Q: What does HSE06 ΔSCF on r2SCAN+rVV10 geometries give for a Ni atom (in C5H5Ni; bonded to 5 C, and to 3 O of the surface) of the adsorbed product of the step O-H* + NiCp2 → O-Ni(C5H5)* + CpH on hydroxylated α-Al2O3(0001), with 15.3 bridging OH per nm² (coverage 0.73 per nm²) (remark: not checked against measurements; the product may have lower forms; about the mean of a spin-split line; functionals disagree widely; less sure for a transition metal in a compound)?
A: The core-level Ni 2p3/2 binding-energy shift (relative to Ni bonded to 4 C in gaseous Ni(CO)4) is -2.57 eV.

Q: What does HSE06 on r2SCAN geometries give for an O atom (bonded to 2 Ga and 1 Zn; 3.51 Å from the defect) at interstitial H (charge +1; as a hydroxyl; nearest metals Ga at 2.4 Å, Zn at 2.5 Å, Zn at 2.6 Å, Ga at 2.8 Å and Ga at 3.1 Å) in amorphous Ga-Zn oxide (Ga:Zn = 2:1) (remark: such values missed their lab check; a learned potential made the glass)?
A: The quadrupole coupling C_Q of ¹⁷O is 5.22 MHz.

Task: estimate the RPBE//rev-vdW-DF2 result for the dissociation of adsorbed SiH$_{2}$I$_{2}$ into adsorbed SiH$_{2}$I and I on the Cl-covered, Si-terminated NiSi$_{2}$(111) surface (7.8 Cl nm⁻²) (simulation cell of 1.15 nm² in the surface plane) (remark: the surface itself rearranges; the layer rearranges into a higher form than its reference, and a lower one may exist; the barrier may be too high, as the path starts above the reactants' lowest state).
Answer: reverse activation barrier from the separately adsorbed products 0.87 eV

Task: estimate the PBEsol result for the band of the antisymmetric deformation of CH3 bonded to three Ru (the lower in wavenumber of 2 such; one mode per cell) at the reacting site before the step Me* + H* → CH4 (earlier: CH4 dissociates at a bond to H) on bare Ru(0001) surface (lateral cell size 1.0 nm²) (remark: not checked against measurements).
Answer: infrared intensity (per cell, field normal to the surface) 0.4 km/mol

Task: estimate the LAK ΔSCF on r2SCAN geometries result for an O atom (neighbours Ga at 1.89 Å (which has 4 O), Ga at 1.97 Å (4 O), In at 2.20 Å (5 O); 1.97 Å from the defect) at an O vacancy (charge +2; the missing O was bonded to 1 In and 2 Ga; nearest metals Ga at 2.0 Å, In at 2.0 Å, Ga at 3.0 Å, Ga at 3.1 Å and Ga at 3.5 Å) in amorphous In-Ga-Zn-O (In:Ga:Zn = 2:3:1) (remark: not checked against measurements; a learned potential made the glass; without the cell's charged background, about 0.2 eV higher per unit of positive charge).
Answer: core-level O 1s binding-energy shift (relative to its element's mean in the defect-free film) 0.69 eV

Task: estimate the r2SCAN result for an extra Au atom in amorphous InGaZnO4 (charge +1, mean over cells' lowest sites) (remark: a learned potential made the glass).
Answer: Bader charge of Au 0.41 e and net spin moment 0.0 μB

Q: What does PBEsol ΔSCF on r2SCAN+rVV10 geometries give for a surface O atom (bonded to 3 In, and to Ta of the adsorbate; 0.5 Å below the adsorbate-free surface's top heavy atom) beside reacted TaCl5 (split into Cl4Ta (on In and O) and Cl (on In)) on adsorbate-free In$_{2}$O$_{3}$(111) in the bixbyite structure (adsorbate coverage of 0.56 per nm²) (remark: its lab check passed, but had no case like this; other products may be lower)?
A: The core-level O 1s binding energy (from the vacuum level of the adsorbate-free surface, calibrated to one measured line) is 535.89 eV and the core-level O 1s binding-energy shift (relative to the substrate's own line) is 0.78 eV.

Q: What does HSE06 give for W on the Hf site adjacent to a vacant O site in baddeleyite-type HfO$_{2}$ (charge +2, spin 1, on the O site with 3 Hf at a mean 2.08 Å, about C1 symmetry, nucleus: O with 1 W at 1.93 Å and 2 Hf at 2.12 to 2.22 Å, 1.93 Å from the atom with the most spin)?
A: The isotropic ¹⁷O hyperfine coupling a is 2.20 MHz, the axial ¹⁷O hyperfine coupling b (A∥ = a + 2b) is -3.82 MHz, the quadrupole coupling eQVzz/h of ¹⁷O is 2.93 MHz, the field-gradient asymmetry η is 0.41, the net spin on the atom (in its Voronoi cell) is 0.056 electrons and the net s spin on the atom (in its PAW sphere) is -0.001 electrons.

Q: What does RPBE//rev-vdW-DF2 give for the reaction HCO* → CH* + O* on Al/Ru-terminated RuAl(110)?
A: The activation barrier from the adsorbed reactant is 0.58 eV.

Task: estimate the HSE06-D3//r2SCAN+rVV10 result for AsH$_{3}$ on hydroxylated wurtzite ZnO(0001) (5.6 bridging OH/nm²) (undissociated, 0.92 molecules/nm²) (remark: not checked against measurements; the slab has an unscreened polarization field).
Answer: adsorption energy (negative if bound) -0.47 eV

Task: estimate the r2SCAN on r2SCAN+rVV10 geometries result for a C atom (in C2H2; bonded to H and C, and to Si of the surface) of reacted C2H2 (turned into C3H5 (with CH3 from the slab, on Si)) on α-cristobalite SiO$_{2}$(101) surface with 2.4 OSi(CH3)3 and 2.4 OH groups per nm² (adsorbate coverage of 0.61 per nm²) (remark: one of several forms of this termination; other products may be lower).
Answer: Bader charge of C (ground state) -0.65 e, Bader charge of C (with the core hole, counting its charge) -1.48 e and adsorbate's gain of Bader electrons with the core hole (which overstates the charge transfer) 0.45

Task: estimate the ωB97M-V//r2SCAN+rVV10 result for the etch step (*C)2CH2 + H(g) → (*C)CH3 + *C• (H• breaking the C-C back bond; once the site has reacted with 1 H2) on 2×1 dimer-reconstructed diamond(100) surface, one H per dimer atom (lateral cell area of 1.01 nm²) (remark: r2SCAN+rVV10 missed its lab check on barriers; semilocal DFT tends to lower or remove radicals' barriers).
Answer: activation barrier (from the adsorbed state) 1.65 eV, transition-state energy (relative to the separated reactants) 1.68 eV, reverse barrier 1.59 eV and overall barrier (largest rise from any state to a later one) 1.68 eV

Task: estimate the r2SCAN result for an O atom (bonded to 3 In; 3.54 Å from the defect) at an O vacancy holding one H (charge -1; as H on metal; the missing O was bonded to 1 In, 1 Ga and 2 Zn; nearest metals Zn at 1.3 Å, Ga at 1.9 Å, Zn at 1.9 Å, In at 2.6 Å and Ga at 3.2 Å) in amorphous InGaZnO4 (cooled at 3 K/ps) (remark: such values missed their lab check; a learned potential made the glass; it may ionize in a larger cell; metals trap two of the electrons, and in HSE06 such forms are almost never as stable as charge +1).
Answer: quadrupole coupling C_Q of ¹⁷O 3.95 MHz and field-gradient asymmetry η 0.52

Q: What does HSE06 on r2SCAN geometries give for an O atom (bonded to 3 In and 1 Ga; 3.79 Å from the defect) at interstitial H (charge -1; as H on metal; nearest metals Ga at 1.6 Å, In at 2.3 Å, In at 3.0 Å, Ga at 3.4 Å and In at 3.5 Å) in amorphous In-Ga oxide (In:Ga = 3:1) (remark: such values missed their lab check; a learned potential made the glass; usually not the lowest form at this charge; includes a lasting rearrangement of the glass)?
A: The quadrupole coupling C_Q of ¹⁷O is -3.23 MHz.

Task: estimate the ωB97X-D3(BJ) result for the gas-phase oxidative addition Rh(EtCp) + CH3OH → RhH(CH3O)(EtCp).
Answer: Hirshfeld charge on the Rh in the product 0.34 e

Task: estimate the HSE06 ΔSCF on r2SCAN+rVV10 geometries result for a surface Ga atom (bonded to 3 O, and to Cl of the adsorbate; 0.1 Å below the adsorbate-free surface's top heavy atom; Ga-O 1.81 to 1.87 Å, Ga-adsorbate Cl 2.31 Å) beside reacted SiMe3Cl (split into C3H9Si (on O) and Cl (on Ga)) on β-Ga$_{2}$O$_{3}$ (010) surface without adsorbates (adsorbate coverage of 0.73 per nm²) (remark: its lab check passed, but had no case like this; the surface is metastable, as it has a lower form; other products may be lower).
Answer: core-level Ga 2p3/2 binding-energy shift (relative to the substrate's own line) 0.89 eV

Q: What does r2SCAN on r2SCAN+rVV10 geometries give for the reaction Si-OH + HBr → Si-Br + H2O of one molecule with one Si-OH bond in amorphous SiO2 with one OH group to six Si (modelled as Si36O75H6) (lowest found in a search over such bonds) (remark: barely checked against measurements; the glass is a bond-switching model; probably about 0.2 eV too low, to judge by coupled cluster on molecules)?
A: The transition-state energy (relative to the free gas and the empty glass) is 0.93 eV.

Task: estimate the DD-r2SCAN result for Cr on the B site in c-BN (net spin moment: 4 μB for charge -1, 5 μB for charge -2) (remark: such values missed their lab check).
Answer: vertical emission energy if radiative (electron capture at charge -1) 0.06 eV, vertical photoionization energy (electron release from charge -2) 0.95 eV, vertical emission energy if radiative (hole capture at charge -2) 5.73 eV and vertical photoionization energy (hole release from charge -1) 6.62 eV

Task: estimate the r2SCAN ΔSCF on HSE06 geometries result for an added N atom (bonded to 3 Hf at 2.12 to 2.24 Å and 1 In at 2.20 Å; at the interface) at an O vacancy with added N (charge -1; at the interface) in a stack of a-HfO$_{2}$ on a-In$_{2}$O$_{3}$ (remark: atoms' shifts narrowly missed their lab check; one small model of the interface).
Answer: core-level N 1s binding energy (from the valence band maximum of amorphous In2O3, calibrated to one measured line) 393.26 eV

Q: What does r2SCAN+rVV10 give for a surface Cu atom (bonded to H and 2 O; 0.6 Å below the adsorbate-free surface's top heavy atom) beside reacted SiH4 (split into SiH3 (on Cu and O) and H (on Cu)) on bare (111) face of Cu$_{2}$O (adsorbate coverage of 0.81 per nm²) (remark: another termination may be more stable; the surface is metastable, as it has a lower form; includes a rearrangement of the slab; other products may be lower)?
A: The bond length Cu-H is 1.67 Å, the shortest bond length Cu-O is 1.94 Å and the longest bond length Cu-O is 2.01 Å.

Task: estimate the HSE06+rVV10 on r2SCAN+rVV10 geometries result for single Mn atom on suspended single-layer 1T-SnS$_{2}$ with one V_S in the top face (remark: not checked against measurements; may not be converged; a trap on the path costs more to leave; from below, a trap on the path costs more to leave; assumes that the spin changes freely).
Answer: barrier to pass through the sheet from where it lands (from above) 1.30 eV and barrier to pass through the sheet from where it lands (from below) 1.70 eV

Q: What does r2SCAN+rVV10 give for the etch step (*Si)SiH3 → *SiH + SiH2(g) (SiH2 leaving; once the site has reacted with 2 H2) on (100)-oriented Si$_{0.5}$Ge$_{0.5}$ with a 2×1 surface whose dimer atoms each carry one H (at the Si that loses its 1.48 Å and 2.35 Å bonds, starting from H at 1.48, 1.48, 1.49 Å and Si at 2.35 Å, 1.22 nm² surface cell) (remark: this method missed its lab check on desorption; may include the relief of strain in an etched pit; one random arrangement of the alloy)?
A: The reaction energy (to the separated products) is 2.77 eV.

Task: estimate the HSE06 result for P on the Si site adjacent to an O interstitial in beta-Si$_{3}$N$_{4}$ (net spin moment: 1 μB for charge 0, 0 μB for charge -1) (remark: it has rearranged away from the named sites; such energies were too low in their lab check).
Answer: vertical emission energy if radiative (electron capture at charge 0) 3.17 eV, vertical photoionization energy (electron release from charge -1) 5.01 eV, vertical emission energy if radiative (hole capture at charge -1) 0.76 eV and vertical photoionization energy (hole release from charge 0) 2.59 eV

Task: estimate the harmonic transition-state theory on r2SCAN+rVV10//rev-vdW-DF2 result for dissociation of adsorbed Rh(cyclo[CCHCHCHCH])(CH$_{2}$CHCHCH$_{2}$) into Rh(CH$_{2}$CHCHCH$_{2}$)* and cyclo[CCHCHCHCH]* on Rh(111) (remark: the same calculation in rev-vdW-DF2 missed its lab check on barriers; an adsorbate's ring lies on the surface, and has nearly left its metal; the slab's lower magnetic state isn't used).
Answer: log10 of the forward rate constant in s⁻¹ (200 °C) 2.8, log10 of the forward rate constant in s⁻¹ (300 °C) 4.5 and log10 of the forward rate constant in s⁻¹ (400 °C) 5.7